1. RuCuNiAl3 (P3m1): DFT-PBEsol density of states within about 0.2 eV of the Fermi level 0.512 states/eV per atom, shear modulus (Hill average) 51.28 GPa, Young's modulus (Hill average) 140.0 GPa, elastic constant C11 302.7 GPa, elastic constant C12 124.3 GPa, elastic constant C13 93.32 GPa
2. Hf-Pd-Zn compound HfPd6Zn (No. 123), +1.5% (001) biaxial strain: DFT-HSE06 density of states within about 0.2 eV of the Fermi level 0.472 states/eV per atom, energy relative to the unstrained cell 3.223 meV/atom, mean in-plane stress, positive in tension 2.341 GPa